First-principles data

| Compound | Symmetry | System | Method | Remark | Result | observed |
|---|---|---|---|---|---|---|
| Sr2PbO4 | #55 | electrons as charge carriers | HSE06 with spin–orbit coupling | - | S (300 K, doping 1e+18 cm⁻³) -376 μV/K; S (300 K, doping 1e+19 cm⁻³) -189 μV/K; S (300 K, doping 1e+20 cm⁻³) -57 μV/K | - |
| Li2AlO(BO3) | #14 | electrons as charge carriers | HSE06 with spin–orbit coupling | - | peak thermoelectric power factor per relaxation time at 300 K 3.2 ×10¹⁰ W/(m K² s); peak thermoelectric power factor per relaxation time at 600 K 8.8 ×10¹⁰ W/(m K² s); peak thermoelectric power factor per relaxation time at 900 K 16 ×10¹⁰ W/(m K² s) | - |
| L12 TiRh3 | - | - | r²SCAN | - | max. phonon frequency 273 cm⁻¹; phonon band center 174 cm⁻¹; Debye temperature θD from the average phonon frequency 334 K; largest frequency gap in the phonon band structure 0 cm⁻¹; zero-point vibrational energy 32.4 meV per atom; specific heat capacity at constant volume cV (T = 298 K) 0.263 J/(g K) | Debye temperature 526 K (calorimetric) |
| Mg3Si2O5(OH)4 | #157 | - | r2SCAN and r2SCAN+rVV10 | signs depend on the cell's orientation | linear EO (Pockels) coefficient r33 2.28 pm/V; linear EO (Pockels) coefficient r13 0.49 pm/V; linear EO (Pockels) coefficient r11 0.19 pm/V; linear EO (Pockels) coefficient r51 -0.14 pm/V | - |